DFT (r2SCAN) gives a Zn atom (bonded to 4 O; 2.69 Å from the defect) at an O vacancy holding one H (charge +1; as H on metal; the missing O was bonded to 5 Zn; nearest metals Zn at 1.9 Å, Zn at 2.3 Å, Zn at 2.3 Å, Zn at 2.4 Å and Zn at 2.7 Å) in amorphous Ga-Zn oxide (Ga:Zn = 1:5) (remark: such values missed their lab check; a learned potential made the glass) a quadrupole coupling C_Q of ⁶⁷Zn of 37.0 MHz and a field-gradient asymmetry η of 0.38. DFT (r2SCAN) gives a Zn atom (bonded to 4 O at 1.90 to 1.97 Å) in amorphous In-Zn oxide (In:Zn = 1:5) (defect-free, quenched sample 6) (remark: such values missed their lab check; a learned potential made the glass) a quadrupole coupling C_Q of ⁶⁷Zn of 20.9 MHz and a field-gradient asymmetry η of 0.22. LAK on r²SCAN geometries predicts that a Zn atom (bonded to 5 O; to 4 O without the defect; 3.67 Å from the defect) at an O vacancy holding one H (charge -1; as H on metal; the missing O was bonded to 4 Zn; nearest metals Zn at 1.7 Å, Zn at 1.8 Å, Zn at 2.3 Å, Zn at 3.2 Å and Zn at 3.4 Å) in amorphous indium zinc oxide with an atomic In:Zn ratio of 1:2 (remark: such values missed their lab check; a learned potential made the glass; it may ionize in a larger cell; metals trap two of the electrons, and in HSE06 such forms are almost never as stable as charge +1; includes a lasting rearrangement of the glass) has a quadrupole coupling C_Q of ⁶⁷Zn of -20.9 MHz.